Computed values

KScSiS$_{4}$ (#4) / r2SCAN meta-GGA / shortest Si–S distance 2.09 Å / shortest Sc–S distance 2.61 Å / shortest K–S distance 3.15 Å